Simulation summary

When CaPt2SiGe in I4mm, tetragonal is calculated with LAK, the formation energy is -0.81 eV per atom.
We ran HSE06 on FrCdICl2 in P4/mmm, tetragonal and found that its volume is 34.5 Å³ per atom.
We ran PBEsol on ZrNbGe in P4/nmm, tetragonal and found that its density of states within about 0.4 eV of the Fermi level is 0.523 states/eV per atom and its highest zone-centre vibration of the computed cell is 288.2 cm⁻¹.
We ran TASK on CoPdAg2In in P3m1, trigonal (+2.4% biaxial strain in the (0001) plane) and found that its density of states within about 0.2 eV of the Fermi level is 0.482 states/eV per atom, its spin polarisation near the Fermi level is -32.24 % and its largest spin moment on one atom is 2.218 μB.
When antiperovskite Co4N is calculated with r2SCAN+rVV10, the volume is 10.1 Å³ per atom.
When Ba4ClF7 in Pm, monoclinic is calculated with BLYP+D3, the electron effective mass is 0.49 electron masses.
When GeTaSi2C3Sn in Cm, monoclinic is calculated with r2SCAN-L (remark: doubtful: it includes the strain energy of another functional's geometry), the formation energy is 0.35 eV per atom.
We ran r2SCAN+rVV10 on TaFe4Pd in F-43m, cubic and found that its formation energy is -0.08 eV per atom.
When CuPN2 in I-42d, tetragonal (-1.6% biaxial strain in the (110) plane) is calculated with CAM-B3LYP, the calculated smallest direct gap is 6.933 eV.
When Ti4GaIn in P-6m2, hexagonal is calculated with HSE06, the shear modulus (Hill average) is 69.81 GPa, the Young's modulus (Hill average) is 176.6 GPa, the elastic constant C11 is 227.5 GPa, the elastic constant C12 is 117.9 GPa, the elastic constant C13 is 43.16 GPa and the elastic constant C33 is 263.7 GPa.
We ran SevenNet-0 (machine-learned potential) on Nb4ZnC2S in P-6m2 (remark: without LO-TO splitting) and found that its highest zone-center phonon is 489 cm⁻¹.
When RbIn4I5 in I4/m, tetragonal (+1.5% biaxial strain in the (001) plane) is calculated with LDA, the energy relative to the unstrained cell is 2.826 meV/atom and the mean in-plane stress, positive in tension is 0.751 GPa.